RPBE gives a F adatom on Al(100) (remark: the same calculation in r2SCAN+rVV10 missed its lab check on barriers) a surface migration energy by the hopping mechanism, easiest direction of 0.112 eV.
rev-vdW-DF2 predicts that an isolated Mg adatom on the clean (010) surface of NiSi (space group Pnma, shortest axis b) (remark: the same calculation in r2SCAN+rVV10 missed its lab check on barriers; probably depends on the cell's size; the thin slab distorts; the surface is metastable, as it has a lower form) has a surface migration energy by the hopping mechanism, easiest direction of 0.513 eV and a second-lowest directional hopping barrier for surface diffusion of 0.881 eV.
r²SCAN+rVV10 gives a Nb adatom on Rh(111) (remark: this method missed its lab check on barriers; the slab's magnetism may be an artefact) a surface migration energy by the hopping mechanism, easiest direction of 0.388 eV.
HSE06//r²SCAN+rVV10 predicts that one Rh adatom on the clean monoclinic HfO$_{2}$($\bar{1}$11) surface (remark: the same calculation in r2SCAN+rVV10 missed its lab check on barriers; the adatom is metastable, as it's lower once it enters or rearranges the surface; it may sink or react before it hops) has a surface migration energy by the hopping mechanism, easiest direction of 0.560 eV and a second-lowest directional hopping barrier for surface diffusion of 0.827 eV.
RPBE gives a Zn adatom on Fe(100) (remark: the same calculation in r2SCAN+rVV10 missed its lab check on barriers) a surface migration energy by the hopping mechanism, easiest direction of 0.265 eV and an exchange-mechanism migration barrier of the adatom at the surface of 0.608 eV.
r²SCAN+rVV10 predicts that a single Os adatom on uncoated RuAl(110) (remark: this method missed its lab check on barriers; the program warned about an electronic state; the slab's magnetism may be an artefact) has a surface migration energy by the hopping mechanism, easiest direction of 1.065 eV.
rev-vdW-DF2 gives a single O adatom on uncoated GaN(10$\bar{1}$0) (remark: the same calculation in r2SCAN+rVV10 missed its lab check on barriers; the program warned about an electronic state) a surface migration energy by the hopping mechanism, easiest direction of 1.388 eV.
r²SCAN+rVV10 predicts that a Si adatom on Pt(111) (remark: this method missed its lab check on barriers; the program warned about an electronic state) has a surface migration energy by the hopping mechanism, easiest direction of 0.365 eV.
r²SCAN+rVV10 gives a single Pt adatom on Zn(0001) (remark: this method missed its lab check on barriers; the adatom is metastable, as it's lower once it enters or rearranges the surface) a surface migration energy by the hopping mechanism, easiest direction of 0.016 eV and an exchange-mechanism migration barrier of the adatom at the surface of 0.537 eV.
RPBE predicts that a Fe adatom on Ru(0001) (remark: the same calculation in r2SCAN+rVV10 missed its lab check on barriers) has a surface migration energy by the hopping mechanism, easiest direction of 0.250 eV.
RPBE predicts that a lone Co adatom on the Ta-alloyed Mo(110) surface, with Ta in 25% of top-layer sites (remark: not checked against measurements; functionals disagree on its spin; the added element's arrangement is assumed) has a surface migration energy by the hopping mechanism, easiest direction of 0.611 eV.
r²SCAN+rVV10 gives a single adsorbed iridium atom on (111)-oriented silver strained 3% in biaxial tension (remark: not checked against measurements; functionals disagree on its spin) a surface migration energy by the hopping mechanism, easiest direction of 0.030 eV.
HSE06//r²SCAN+rVV10 predicts that a lone Hf atom adsorbed on Cl-covered Si(100)-2×1 (two Cl per dimer, one on each Si atom) (remark: the same calculation in r2SCAN+rVV10 missed its lab check on barriers; the adatom is metastable, as it's lower once it enters or rearranges the surface; it may sink or react before it hops; it lies within the top layers, so is no ordinary adatom; probably depends on the cell's size; assumes that the spin changes freely along the path) has a surface migration energy by the hopping mechanism, easiest direction of 0.120 eV.
RPBE predicts that a Ga adatom on Ti(0001) (remark: the same calculation in r2SCAN+rVV10 missed its lab check on barriers) has a surface migration energy by the hopping mechanism, easiest direction of 0.117 eV.
r²SCAN+rVV10 gives a single adsorbed tantalum atom on (100)-oriented copper strained 3% in biaxial tension (remark: not checked against measurements; the adatom is metastable, as it's lower once it enters or rearranges the surface; functionals disagree on its spin) a surface migration energy by the hopping mechanism, easiest direction of 0.706 eV and an exchange-mechanism migration barrier of the adatom at the surface of 0.232 eV.
RPBE predicts that a single Zn adatom on Ir(111) (remark: the same calculation in r2SCAN+rVV10 missed its lab check on barriers) has a surface migration energy by the hopping mechanism, easiest direction of 0.104 eV.
DFT (PBEsol) predicts that an isolated Ru atom on a WSe$_{2}$ monolayer under 1.5% in-plane biaxial tensile strain (remark: the same calculation in r2SCAN+rVV10 missed its lab check on barriers) has a surface migration energy by the hopping mechanism, easiest direction of 1.277 eV.
RPBE predicts that a single Al adatom on Ta(100) (remark: the same calculation in r2SCAN+rVV10 missed its lab check on barriers) has a surface migration energy by the hopping mechanism, easiest direction of 1.270 eV and an exchange-mechanism migration barrier of the adatom at the surface of 1.701 eV.
rev-vdW-DF2 gives a single Ni adatom on monolayer 1T-HfSe2 (remark: the same calculation in r2SCAN+rVV10 missed its lab check on barriers) a surface migration energy by the hopping mechanism, easiest direction of 0.888 eV.
HSE06//r²SCAN+rVV10 gives a single Zr adatom on one-layer MoSe$_{2}$ (remark: the same calculation in r2SCAN+rVV10 missed its lab check on barriers; the adatom is metastable, as it's lower once it enters or rearranges the surface) a surface migration energy by the hopping mechanism, easiest direction of 0.578 eV.
RPBE gives a single Au adatom on bare RuO2(110) (remark: the same calculation in r2SCAN+rVV10 missed its lab check on barriers; the search for paths was incomplete; the slab's magnetism may be an artefact) a surface migration energy by the hopping mechanism, easiest direction of 0.334 eV and a second-lowest directional hopping barrier for surface diffusion of 0.337 eV.
r²SCAN+rVV10 predicts that a single Hf adatom on monolayer h-BN (remark: this method missed its lab check on barriers) has a surface migration energy by the hopping mechanism, easiest direction of 0.166 eV.
r²SCAN+rVV10 predicts that a single Zn adatom on TiN(111) with 1 ML of O occupying the sites of the next N layer (remark: this method missed its lab check on barriers; an idealized termination) has a surface migration energy by the hopping mechanism, easiest direction of 0.001 eV.
DFT (PBEsol) predicts that an isolated Au adatom on a 1T-PtS$_{2}$ monolayer (remark: the same calculation in r2SCAN+rVV10 missed its lab check on barriers) has a surface migration energy by the hopping mechanism, easiest direction of 0.250 eV.
DFT (PBEsol) predicts that an isolated B adatom on a 1T-HfS$_{2}$ monolayer (remark: the same calculation in r2SCAN+rVV10 missed its lab check on barriers) has a surface migration energy by the hopping mechanism, easiest direction of 0.823 eV.
RPBE predicts that an Au adatom on Zr(0001) (remark: the same calculation in r2SCAN+rVV10 missed its lab check on barriers; the program warned about an electronic state; the slab's magnetism may be an artefact) has a surface migration energy by the hopping mechanism, easiest direction of 0.139 eV.
r²SCAN+rVV10 predicts that an isolated Ru atom on a WS$_{2}$ monolayer under 1.5% in-plane biaxial tensile strain (remark: this method missed its lab check on barriers) has a surface migration energy by the hopping mechanism, easiest direction of 1.054 eV.
RPBE gives a single Ge adatom on uncoated ZrN(100) (remark: the same calculation in r2SCAN+rVV10 missed its lab check on barriers; the program warned about an electronic state) a surface migration energy by the hopping mechanism, easiest direction of 1.403 eV.
RPBE gives a single adsorbed tantalum atom on (0001)-oriented cobalt strained 3% in biaxial tension (remark: not checked against measurements) a surface migration energy by the hopping mechanism, easiest direction of 0.304 eV.
r²SCAN+rVV10 gives an Al adatom on Au(100) (remark: this method missed its lab check on barriers) a surface migration energy by the hopping mechanism, easiest direction of 0.873 eV.
r²SCAN+rVV10 predicts that an Ag adatom on W(211) (remark: this method missed its lab check on barriers; the slab's magnetism may be an artefact) has a surface migration energy by the hopping mechanism, easiest direction of 0.248 eV.
DFT (PBEsol) predicts that a Mg adatom on Pd(100) (remark: the same calculation in r2SCAN+rVV10 missed its lab check on barriers) has a surface migration energy by the hopping mechanism, easiest direction of 0.643 eV and an exchange-mechanism migration barrier of the adatom at the surface of 1.154 eV.